Simulation summary

crystal & space group & case & method & remark & result & observed \\
\hline
rhombohedral Al5 As4 P1 & R3m, #160 & - & GGA-PBEsol & - & calculated smallest direct gap 1.973 eV & - \\
tetragonal Ge1 Pd1 Ru1 & P4/nmm, #129 & (001) plane strained biaxially by +3% & AM05 & - & net magnetic moment 0.00 μB per atom & - \\
InGa2AlP4 & P-4m2 & +1.5% uniaxial strain along [001] & GW (G0W0@PBEsol) & - & calculated band gap 2.00 eV & - \\
rhombohedral Al2 I2 P2 Zn1 & R3m, #160 & - & MACE-MPA-0 (machine-learned potential) & doubtful: it includes the strain energy of another functional's geometry & formation energy -0.25 eV per atom & - \\
Ba2CaHf3O9 & Cmmm & - & DFT-LDA & doubtful: it includes the strain energy of another functional's geometry & formation energy -3.84 eV per atom & - \\
CuAu-ordered GaAlN2 & - & - & GGA-PBE & - & calculated smallest direct gap 2.646 eV & - \\
tellurium-I & - & +1.5% biaxial (11-20) strain at constant perpendicular cell length & PBE+D3(BJ) & - & lowest optical phonon at the zone centre (negative if imaginary) 77.68 cm⁻¹ & - \\
hexagonal silica & P6222, #180 & (0001) plane strained biaxially by -1.2% & GGA-PBEsol & - & lattice constant a 5.019 Å; lattice constant c 5.637 Å; density 2.434 g/cm³; mean distance to the nearest neighbour 1.612 Å; shortest distance from O to its first shell of neighbours 1.612 Å; longest distance from O to its first shell of neighbours 1.612 Å & unstrained SiO2 (high quartz, P6222): a = 4.999, c = 5.457 Å; unstrained SiO2 (β-quartz, P6222): density = 2533 kg/m³, or 2.533 g/cm³ (high-temperature phase) \\
hexagonal Ag1 La1 O3 & P63cm, #185 & - & MACE-MPA-0 (machine-learned potential) & doubtful & formation energy -1.87 eV per atom & - \\
trigonal Mo1 Nb1 S3 Se1 & P3m1, #156 & 1.5 GPa & GFN1-xTB (tight binding) & - & density of states within about 0.4 eV of the Fermi level 0.510 states/eV per atom & - \\
D022 TaAl3 & I4/mmm & - & GGA-PBEsol & without LO-TO splitting & highest zone-center phonon frequency 360 cm⁻¹ & - \\
GaAlSb2 & P3m1 & - & DFT-LDA & - & formation energy -0.12 eV per atom & - \\
Pd3Au3Sn2 & Pmm2 & on the lattice of Pd3Cu3Sn2 & GGA-PBEsol & - & mean distance to the nearest neighbour 2.699 Å; mean distance from the Au site to its 12 nearest neighbours 2.765 Å & - \\
vacancy-ordered double perovskite Rb2SnCl6 & Fm-3m & - & DFT-LDA & doubtful: it includes the strain energy of another functional's geometry & formation energy -1.69 eV per atom & formation enthalpy = -1529 kJ/mol (single crystal, 298 K) \\
tetragonal Al1 Ga2 P3 & I-4m2, #119 & - & HSE06@PBE & - & calculated band gap 2.28 eV & - \\
TiClF & P63/mmc & - & GGA-PBEsol & - & density of states within about 0.2 eV of the Fermi level 0.696 states/eV per atom; spin polarisation near the Fermi level 53.55 %; largest spin moment on one atom 0.855 μB & - \\